[DFT-PBEsol] Co10CrMoTi2W2 in Imm2: mean distance from Cr to its 12 nearest neighbours = 2.537 Å